r2SCAN predicts that orthorhombic Sm₃RuO₇ [Amm2] (calculated at 300 K) has a cubic force at classical thermal amplitudes (% of harmonic) of 15, a 4ph percentage of the scattering rate of heat-carrying modes of 19 and an off-diagonal contribution to lattice thermal conductivity in percent of 23.
r2SCAN gives alpha-trisilicon tetranitride [P31c] (calculated at 600 K) a lattice thermal conductivity of 57 W/(m K), a monoisotopic lattice thermal conductivity of 58 W/(m K), a polycrystalline lattice thermal conductivity (100 nm grain size) of 22 W/(m K), a lattice heat diffusivity of 18 mm²/s, a constant-volume volumetric heat capacity ρc_v of 3.23 MJ/(m³ K) and an anharmonic linewidth/frequency (heat-capacity-weighted, %) of 0.48.